{"formula": "Hf2Au3(101) surface", "sg": "P4/nmm", "case": "10.2 Å slab", "xc": "hybrid DFT (HSE06)", "theoretical VBM–CBM gap [eV]": 0.00}
{"formula": "LiGaSi(110) surface", "sg": "F-43m", "case": "22.6 Å slab", "xc": "DFT (r2SCAN)", "work function [eV]": 4.09}
{"formula": "RbLiSnCl6(11-20) surface", "sg": "P312", "case": "6.5 Å slab", "xc": "HSE12", "VBM depth below vacuum [eV]": 8.70}
{"formula": "Zr6C3N2", "sg": "C2/m", "xc": "DFT (r2SCAN)", "E_f [eV per atom]": -1.40}
{"formula": "Zr2N2O(010) surface", "sg": "C2/m", "case": "6.4 Å slab", "xc": "hybrid DFT (HSE06)", "VBM depth below vacuum [eV]": 4.93}
{"formula": "WB2(11-20) surface", "sg": "R-3m", "case": "11.7 Å slab", "xc": "HISS+SOC", "remark": "doubtful: it includes the strain energy of another functional's geometry", "surface energy γ [J/m2]": 3.83}
{"formula": "La2Pt3NiIn2(11-20) surface", "sg": "P3m1", "case": "4.6 Å slab", "xc": "optB88-vdW", "work function [eV]": 3.12}
{"formula": "FeCu2Al2In2", "sg": "F222", "xc": "DFT (r2SCAN)", "remark": "doubtful", "FeCu2Al4–FeCu2In4 mixing energy (I4/mmm endmembers as reference) [meV/atom]": 57.33}
{"formula": "CaPt3PdB", "sg": "P6/mmm", "xc": "hybrid DFT (HSE06)", "E_f [eV per atom]": -0.77}
{"formula": "Mo5Sn", "sg": "Cmmm", "xc": "AM05", "electronic DOS in a window of about ±0.4 eV centered on the Fermi energy [states/eV per atom]": 0.862}
{"formula": "MgZn5Sc3As6", "sg": "R3", "xc": "DFT (PBEsol)", "E_f [eV per atom]": -0.54}
{"formula": "Ti2Pd2Sn(0001) surface", "sg": "R-3m", "case": "4.7 Å slab", "xc": "MACE-MPA-0 (machine-learned potential)", "surface energy γ [J/m2]": 1.30}
{"formula": "CaZn2Sb2", "sg": "P-3m1", "case": "(10-11) surface, 10.2 Å film", "xc": "DFT (LDA)", "VBM depth below vacuum [eV]": 4.20}
{"formula": "SiGe", "sg": "Cm", "case": "Al substituting for Si (Al_Si) (next to 3 Ge and 1 Si), on 1 of 18 sublattice sites", "xc": "DFT (PBEsol)", "ΔE_sub [eV]": 0.59}
{"formula": "NiSn4(100) surface", "sg": "P4/nbm", "case": "12.5 Å slab", "xc": "hybrid DFT (HSE06)", "remark": "doubtful: it includes the strain energy of another functional's geometry", "surface energy γ [J/m2]": 0.66}
{"formula": "MgSeO4", "sg": "Pnma", "case": "Au substituting for Mg (Au_Mg), on 1 of 8 sublattice sites", "xc": "DFT (PBEsol)", "ΔE_sub [eV]": 7.35}
{"formula": "FrLuS2", "case": "film with its surfaces parallel to the (11-20) planes, roughly 8 angstroms thick, using the ordered phase's crystallographic axes", "xc": "HISS", "electron affinity χ [eV]": 1.53}
{"formula": "P4SeS5", "sg": "P1", "xc": "PET-OMat-S+D3(BJ) (machine-learned potential)", "compression modulus [GPa]": 18}
{"formula": "Ba2ZrMnO6", "sg": "Fm-3m", "xc": "DFT (r2SCAN)", "remark": "not the ground state", "shear modulus (VRH average) [GPa]": 111.1, "VRH Young's modulus [GPa]": 274.4, "C11 [GPa]": 318.6, "C12 [GPa]": 100.1, "C44 [GPa]": 112.3, "largest atomic spin magnetic moment [μ_B]": 2.638}
{"formula": "Cu2MoSe4", "sg": "I-42m", "xc": "DFT (LDA)", "theoretical VBM–CBM gap [eV]": 0.78}
{"formula": "LiAuP2", "sg": "C2/m", "xc": "TM", "remark": "doubtful: the gap is so narrow that the bands may be inverted", "harmonic mean of the directional hole effective masses [m0]": 0.298}
{"formula": "CsAgO", "sg": "I4/mmm", "case": "neutral O self-interstitial (O_i), periodic cell with 36 atoms", "xc": "hybrid DFT (HSE06)", "remark": "doubtful", "theoretical largest Eg near the Fermi energy [eV]": 1.495}
{"formula": "Ti6RhCu(100) surface", "sg": "I4/mmm", "case": "4.3 Å slab", "xc": "DFT (LDA)", "electronic DOS in a window of about ±0.2 eV centered on the Fermi energy [states/eV per atom]": 1.462}
{"formula": "SrPtZn", "sg": "P-62m", "case": "(10-10) surface, 6.3 Å film", "xc": "r2SCAN+SOC", "theoretical VBM–CBM gap [eV]": 0.00}
{"formula": "ZrSe2", "sg": "P63mc", "case": "atomically thin sheet, 3-layer", "xc": "rev-vdW-DF2", "remark": "doubtful: the gap is so narrow that the bands may be inverted", "effective mass of electrons [m0]": 0.35}
{"formula": "Au8CuGe2", "sg": "C2/m", "case": "(010) surface, 10.6 Å film", "xc": "DFT (PBEsol)", "average nearest-neighbor distance [Å]": 2.658, "extent of the slab's atomic coordinates along the surface normal [Å]": 9.559, "separation of the closest pair of atoms [Å]": 2.571}
{"formula": "NaAgGa2Te4", "sg": "I-42m", "xc": "DFT (LDA)", "atomic volume [A^3/atom]": 31.0}
{"formula": "BaAg2AlSe4", "sg": "I222", "case": "(100) surface, 10.4 Å film", "xc": "DFT (r2SCAN)", "theoretical VBM–CBM gap [eV]": 0.00}
{"formula": "La3Si2C2(100) surface", "sg": "I4/mmm", "case": "5.7 Å slab", "xc": "DFT (LDA)", "remark": "doubtful: it includes the strain energy of another functional's geometry", "surface energy γ [J/m2]": 1.43}
{"formula": "VRh5", "case": "film with its surfaces parallel to the (010) planes, ca. 11 Å thick, outermost rhodium exchanged for palladium", "xc": "hybrid DFT (HSE06)", "work function [eV]": 4.55}
{"formula": "scheelite-type UGeO4(001) surface", "case": "11.0 Å slab", "xc": "MS-B86bl", "remark": "doubtful", "theoretical VBM–CBM gap [eV]": 0.00}
{"formula": "Sc2ZnAl", "sg": "P4/mmm", "xc": "WC", "remark": "doubtful: it includes the strain energy of another functional's geometry", "E_f [eV per atom]": -0.44}